Calculated properties

IrIn in C2/m was studied in DFT-r2SCAN, where its shortest Ir–In distance equals 2.68 Å and its first-neighbor distance r(Ir–Ir) equals 2.77 Å.
C10H20ClNO3 in Cc was studied in r2SCAN+rVV10, where its nitrogen 2p occupation number per atom equals 2.6, its N 2p-band center vs. VBM (occupied states) equals -5.63 eV, its chlorine 3p occupation number per atom equals 5.7 and its Cl 3p-band center vs. VBM (occupied states) equals -0.32 eV.
Within DFT-r2SCAN, IrPt2Sn4 in R-3m is found to have a volume-normalized absorption cross section of a small nanosphere in water (400–700 nm) of 14 μm²/μm³ and a volume-normalized absorption cross section of a small nanosphere in water (700–1350 nm) of 6.2 μm²/μm³.
Nb2NiZn3 in P6_3/mmc was studied in DFT-r2SCAN, where its real permittivity ε′ at 633 nm equals -1.4 and its imaginary permittivity ε″ at 633 nm equals 22.
AgHg2I5 in P1 was studied in r2SCAN+rVV10, where its shortest Hg–I distance equals 2.68 Å and its shortest Ag–I distance equals 2.77 Å.
Within r2SCAN+rVV10, C12H17N3O2 in P-1 is found to have a shortest H–N distance of 1.02 Å, a shortest H–O distance of 1.04 Å, a shortest C–H distance of 1.08 Å, a shortest C–O distance of 1.24 Å and a shortest C–N distance of 1.33 Å.
Mg8Pd2In in C2/m was studied in DFT-r2SCAN, where its density of states at the Fermi level equals 0.28 per eV per atom.
C10H11N3O3 in Cc was studied in r2SCAN+rVV10, where its band gap pressure coefficient equals -96.1 meV/GPa, its calculated bandgap volume deformation potential αV equals 1.23 eV, its calculated volume deformation potential of the minimum direct band gap equals 1.23 eV and its bulk modulus under hydrostatic loading equals 12.8 GPa.
The 193Ir nuclear gamma resonance (NGR) spectrum of BaIr3Ge2 in P6/mmm was studied in DFT-r2SCAN, where its isomer shift at Ir nuclei with respect to a metallic Ir absorber equals -0.67 mm/s.
Within DFT-r2SCAN, Y3Ga11 in Immm is found to have an imaginary part of the interband dielectric function at 0.5 eV of 120, an imaginary part of the interband dielectric function at 0.75 eV of 84, an imaginary part of the interband dielectric function at 1 eV of 68, an imaginary part of the interband dielectric function at 1.25 eV of 53, an imaginary part of the interband dielectric function at 1.5 eV of 41 and an imaginary part of the interband dielectric function at 2 eV of 30.
Within DFT-r2SCAN, CaLa2MgRu in P4/mmm is found to have a reflectivity for light of wavelength 450 nm of 48 %, a reflectivity for light of wavelength 550 nm of 53 %, a reflectivity for light of wavelength 633 nm of 62 % and a reflectivity for light of wavelength 650 nm of 63 %.
La5Ni6In11 in Cmmm was studied in DFT-r2SCAN, where its lanthanum 5d occupation number per atom equals 2.2, its band center ε_5d − EF of occupied La states equals -2.43 eV, its lanthanum 4f occupation number per atom equals 0.2, its band center ε_4f − EF of occupied La states equals -1.55 eV, its nickel 3d occupation number per atom equals 8.9 and its band center ε_3d − EF of occupied Ni states equals -1.83 eV.
Y12Cu6Al in Im-3 was studied in DFT-r2SCAN, where its imaginary part of the interband dielectric function at 0.5 eV equals 71, its imaginary part of the interband dielectric function at 0.75 eV equals 56, its imaginary part of the interband dielectric function at 1 eV equals 41, its imaginary part of the interband dielectric function at 1.25 eV equals 34, its imaginary part of the interband dielectric function at 1.5 eV equals 22 and its imaginary part of the interband dielectric function at 2 eV equals 16.
Within DFT-r2SCAN, TaPd6Te in P4/mmm is found to have an orbital-resolved DOS at EF for Ta 5d (eV⁻¹ per Ta atom) of 0.55, an orbital-resolved DOS at EF for Pd 4d (eV⁻¹ per Pd atom) of 0.28, an orbital-resolved DOS at EF for Te 5s (eV⁻¹ per Te atom) of 0.052 and an orbital-resolved DOS at EF for Te 5p (eV⁻¹ per Te atom) of 0.81.
Within r2SCAN+U+rVV10, Cs2SrTiCl6 in Fm-3m is found to have a CBM effective mass of 2.80 m_0.
Within r2SCAN+rVV10, OsBrCl6 in C2/c is found to have a TN of 38 K, a mean-field estimate of the ordering temperature of 54 K, a θCW of -58 K, a spin-wave bandwidth of 9.6 meV, a maximum magnon velocity of 7.1 km s⁻¹ and a magnon velocity (minimum) of 3.4 km s⁻¹.
Within DFT-r2SCAN, CeS2 in Pnma is found to have a solar absorptivity of the opaque material of 73 %, a T_lum (film thickness 10 nm) of 65 %, a spectral width of the hyperbolic regime of 0.00 eV and an average interband ε₂ between 800 and 2500 nm of 1.0.
Hf4IrBi2 in I4/mcm was studied in DFT-r2SCAN, where its imaginary part of the interband dielectric function at 3 eV equals 12 and its imaginary part of the interband dielectric function at 5 eV equals 12.
CsEr5S8 in C2/m was studied in r2SCAN+rVV10 shifted to the HSE06 gap, where its n(589 nm) at 16° from c equals 2.34, its refractive index at 589 nm in a direction 30° from the a axis equals 2.40 and its index of refraction along b at a wavelength of 589 nm equals 2.45.
Within DFT-r2SCAN, ErFe2Ge2 in I4/mmm is found to have a volume-normalized absorption cross section of a small nanosphere in water (400–700 nm) of 18 μm²/μm³ and a volume-normalized absorption cross section of a small nanosphere in water (700–1350 nm) of 5.6 μm²/μm³.
Within DFT-r2SCAN, Zr3RhIr2Ga3 in P-62m is found to have a bulk resistivity times mean free path along the axis where the product is largest of 30.6 ×10⁻¹⁶ Ω m².
CrRh12Pt3 in P4/mmm was studied in DFT-r2SCAN, where its mean-field estimate of the ordering temperature equals 660 K, its θCW equals 660 K and its spin-wave bandwidth equals 209 meV.
Within DFT-r2SCAN, Er2Co3Si5 in C2/c is found to have a 44 component of the elastic stiffness tensor in Voigt notation of 102 GPa, a 55 component of the elastic stiffness tensor in Voigt notation of 85.1 GPa, a 66 component of the elastic stiffness tensor in Voigt notation of 115 GPa, a 15 component of the elastic stiffness tensor in Voigt notation of 11.7 GPa, a 25 component of the elastic stiffness tensor in Voigt notation of 1.6 GPa and a 35 component of the elastic stiffness tensor in Voigt notation of 5.1 GPa.
Ca2Au3 in Cmcm was studied in DFT-r2SCAN, where its ħω_p equals 4.44 eV, its rms electron group velocity at EF equals 6.96 ×10⁵ m/s, its resistivity–mean free path product (ρλ) equals 18.5 ×10⁻¹⁶ Ω m², its minimum unscreened plasma frequency equals 4.06 eV, its largest intraband plasma frequency equals 4.80 eV and its ρ0λ along the best axis equals 16.3 ×10⁻¹⁶ Ω m².